Calculated properties

scandium niobium oxide Sc2NbO5 [Cmc21] by MACE-MPA-0 (machine-learned potential) → lowest optical phonon at the zone centre (negative if imaginary) 96.50 cm⁻¹
purple plague (AuAl2) [Fm-3m] by DFT-PBE → lowest optical phonon at the zone centre (negative if imaginary) 218.9 cm⁻¹
2H-WSe2, +1% biaxial strain in the (0001) plane by optB88-vdW → lowest optical phonon at the zone centre (negative if imaginary) 23.91 cm⁻¹
AlBNP [P-6m2], +4.5% shear strain between [1-100] and [11-20] by PBE+D3(BJ) → lowest optical phonon at the zone centre (negative if imaginary) 49.33 cm⁻¹
Zn2HfGeO6 [R3] by SevenNet-0 (machine-learned potential) → lowest optical phonon at the zone centre (negative if imaginary) 86.04 cm⁻¹
NaNO3 [R3m] by DFT-PBE → lowest optical phonon at the zone centre (negative if imaginary) -108.6 cm⁻¹, mean electronic relative permittivity 2.270, long-wavelength refractive index (mean over directions) 1.507, birefringence (extraordinary less ordinary index) -0.242 [observed: NaNO3 (nitratine, R-3c): refractive index 1.5 (at 589 nm, mean refractive index); NaNO3 (soda-niter, R-3c): size of the birefringence 0.251 (single crystal, at 589 nm)]
hafnium zirconium titanium oxide HfZrTi2O8 [P-4m2], -2.4% biaxial strain in the (110) plane, other dimensions held by DFT-PBEsol → lowest optical phonon at the zone centre (negative if imaginary) -38.62 cm⁻¹, mean electronic relative permittivity 5.486, long-wavelength refractive index (mean over directions) 2.342
tungsten molybdenum oxide WMoO6 [P4mm] by DFT-PBE → lowest optical phonon at the zone centre (negative if imaginary) -354.9 cm⁻¹